First-principles data

crystal & symmetry & method & result \\
\hline
tetragonal AgIn$_3$La$_4$ & P4/mmm, #123 & r²SCAN & magnetic moment per atom 0.01 μ_B/atom \\
La3N2S & P-3m1 & r²SCAN & La 5d projected DOS at the Fermi level (states/eV per La atom) 0.36; La 4f projected DOS at the Fermi level (states/eV per La atom) 0.045; N 2p projected DOS at the Fermi level (states/eV per N atom) 0.026; S 3p projected DOS at the Fermi level (states/eV per S atom) 0.032 \\
triclinic Cu$_4$NiPd$_7$ & P$\bar{1}$, #2 & r²SCAN & average volume of nickel atoms by Bader partitioning 11.1 Å3; average volume of palladium atoms by Bader partitioning 15.3 Å3; average volume of copper atoms by Bader partitioning 11.3 Å3 \\
La5As4Se & Immm & r2SCAN+rVV10 & La 5d projected DOS at the Fermi level (states/eV per La atom) 0.35; La 4f projected DOS at the Fermi level (states/eV per La atom) 0.045; As 4s projected DOS at the Fermi level (states/eV per As atom) 0.001; As 4p projected DOS at the Fermi level (states/eV per As atom) 0.059; Se 4p projected DOS at the Fermi level (states/eV per Se atom) 0.030 \\
tetragonal Bi$_2$CdO$_2$Se$_2$ & P4$_2$/nmc, #137 & r2SCAN shifted to the HSE06 gap + spin-orbit coupling & n(0) 3.08; electronic contribution to the dielectric constant 9.48; real part of the complex refractive index at 589 nm 3.75; birefringence Δn at long wavelengths 0.239; double refraction for 589 nm light 0.508; E$_{onset}$ (direct absorption, α = 1/μm) 1.77 eV \\
orthorhombic Bi$_2$ClF$_5$ & Immm, #71 & r²SCAN & E(VB) − E(VB−1) 0.15 eV \\
tetragonal Ag$_3$BeF$_5$ & I4/mcm, #140 & r²SCAN & mean Bader effective charge Q$_B$ of Ag 0.79 e; mean Bader effective charge Q$_B$ of Be 1.78 e; mean Bader effective charge Q$_B$ of F -0.83 e \\
VWRh6 & P4/mmm & r²SCAN & ρ × λ (worst axis) 10.5 ×10⁻¹⁶ Ω m² \\
monoclinic CoLa$_8$Pd$_2$Rh & P2/m, #10 & r²SCAN & density of states at the Fermi level 0.81 per eV per atom \\
AlNSCl3 & P21/c & r2SCAN+rVV10 shifted to the HSE06 gap & RI at 589 nm (along b) 1.75; refractive index at 589 nm at 27° to the c axis 1.89; refractive index n at 55° from [100] (λ = 589 nm) 2.04 \\
orthorhombic BaFe$_5$O$_{15}$Sr$_4$ & Cmmm, #65 & r2SCAN+U & mean Bader effective charge Q$_B$ of Ba 1.57 e; mean Bader effective charge Q$_B$ of Sr 1.64 e; mean Bader effective charge Q$_B$ of Fe 1.96 e; mean Bader effective charge Q$_B$ of O -1.19 e \\
rhombohedral manganese titanate & R3c, #161 & r2SCAN+U & EFG V$_{zz}$ (Mn) 3.27 ×10²¹ V/m²; EFG asymmetry parameter η at the Mn site 0.00; abs(C$_Q$) for Mn 26.1 MHz; highest ν$_{NQR}$(Mn) 7.83 MHz; EFG V$_{zz}$ (Ti) 2.02 ×10²¹ V/m²; EFG asymmetry parameter η at the Ti site 0.00 \\
Zr3NbN3 & Cmcm & r²SCAN & calculated bandgap 0.00 eV \\
YAuAl4Si2 & R-3m & r²SCAN & ħω_p (intraband, unscreened) 4.15 eV; smallest principal Drude plasma energy ħω_p 2.13 eV; lowest plasmon energy ħω_pl 15.51 eV; total solar absorptance of an opaque surface 49 %; light transmittance τ$_v$ of a 10 nm layer 19 %; width of the hyperbolic region 0.14 eV \\
tetragonal Au$_4$Tm & I4/m, #87 & r²SCAN & ħω_p (intraband, unscreened) 5.15 eV; lowest plasmon energy ħω_pl 11.69 eV; localized surface plasmon resonance quality factor −ε$_1$/ε$_2$ at 633 nm 0.20; total solar absorptance of an opaque surface 40 %; light transmittance τ$_v$ of a 10 nm layer 21 %; width of the hyperbolic region 0.00 eV \\
tetragonal OPb$_2$Zr$_6$ & P4/mnc, #128 & r²SCAN & mean Bader effective charge Q$_B$ of Zr 0.77 e; mean Bader effective charge Q$_B$ of Pb -1.55 e; mean Bader effective charge Q$_B$ of O -1.52 e \\